Task: estimate the r2SCAN+rVV10 result for an Al(001) top electrode / P4mm PbTiO3(001) / SrO-terminated SrRuO3(001) bottom electrode stack under short-circuit conditions (17 cation planes thick, ending in TiO2, cubic perovskite SrRuO3 and fcc Al strained to fit the film, abrupt single-domain model, polarized away from the top interface) (remark: not checked against measurements).
Answer: bulk ⟨Δz⟩ (mean out-of-plane polar cation–anion offset) 0.41 Å